Relaxed structures from a DFT study of the reaction SiCl* → Cl* + Si* on Si-terminated NbSi2(10-12) precovered with 3.9 N per nm²

They can include metastable forms and reference structures, such as a clean host or a free molecule. Learned potentials proposed many of the starting structures, and made any amorphous part.

A slab (N6Nb27Si60), relaxed in rev-vdW-DF2 with the first 45 atoms held:
93
Lattice="14.3393 0 0 -4.658 10.7008 0 0 0 25" pbc="T T F"
Si 10.837 1.617 6
Si 6.56 2.243 6.037
Si -0.275 5.184 6
Si 9.787 5.81 6.037
Si 2.952 8.751 6
Si -1.325 9.377 6.037
Si 13.782 0.504 6.487
Si 2.67 4.071 6.487
Si 5.897 7.638 6.487
Nb 8.364 0.541 6.881
Si 4.105 1.081 6.863
Nb 11.592 4.108 6.881
Si 7.332 4.648 6.863
Nb 0.479 7.674 6.881
Si 10.559 8.215 6.863
Nb 0.284 2.986 7.313
Nb 3.511 6.553 7.313
Nb 6.738 10.12 7.313
Nb 1.702 0.082 7.744
Nb 4.929 3.648 7.744
Nb 8.156 7.215 7.744
Si 9.119 3.031 7.763
Si -1.993 6.598 7.763
Si 1.234 10.165 7.763
Si 12.238 1.901 8.138
Si 1.126 5.468 8.138
Si 4.353 9.035 8.138
Si 6.803 2.023 8.588
Si 2.526 2.649 8.626
Si 10.03 5.59 8.588
Si 5.753 6.216 8.626
Si -1.082 9.157 8.588
Si 8.981 9.783 8.626
Si 9.748 0.911 9.076
Si -1.364 4.478 9.076
Si 1.863 8.045 9.076
Nb 4.331 0.947 9.47
Si 0.071 1.487 9.451
Nb 7.558 4.514 9.47
Si 3.298 5.054 9.451
Nb 10.785 8.081 9.47
Si 6.525 8.621 9.451
Nb 10.589 3.393 9.901
Nb -0.523 6.96 9.901
Nb 2.704 10.526 9.901
Nb 11.986 0.469 10.28
Si 5.096 3.448 10.317
Nb 0.907 4.049 10.313
Si 8.304 7.007 10.341
Nb 4.109 7.62 10.328
Si -2.784 10.575 10.312
Si 8.234 2.282 10.693
Si 11.42 5.854 10.739
Si 0.358 9.378 10.676
Si 2.795 2.437 11.225
Si 12.832 3.01 11.212
Si 6.013 6.023 11.204
Si 1.716 6.599 11.173
Si 9.193 9.588 11.189
Si 4.917 10.165 11.187
Si 5.787 1.359 11.599
Si 8.998 4.878 11.705
Si -2.215 8.406 11.657
Nb 0.376 1.365 12.049
Si 10.411 1.957 12.147
Nb 3.574 4.912 12.087
Si -0.736 5.431 12.101
Nb 6.711 8.482 12.069
Si 2.534 9.138 12.162
Nb 3.29 0.145 12.538
Nb 6.516 3.827 12.469
Nb 9.756 7.375 12.464
Si 11.822 0.206 12.91
Nb 7.962 0.924 12.864
Nb 11.246 4.372 12.893
Nb -0.005 8.136 12.915
Si 1.202 4.167 12.967
Si 4.073 7.411 12.955
Si 7.585 6.162 13.227
N 1.591 0.127 13.431
Si 4.196 2.454 13.446
N 4.823 4.045 13.583
Si -2.199 6.765 13.601
Si 8.921 3.305 13.654
Si 1.868 6.448 13.667
Si 5.08 9.925 13.745
Si 9.813 9.919 13.665
N 13.295 0.696 13.759
N 0.543 2.813 13.761
N 5.359 8.194 13.807
Si 13.174 2.581 13.922
N -0.06 9.838 13.903
Si 5.682 0.471 14.006
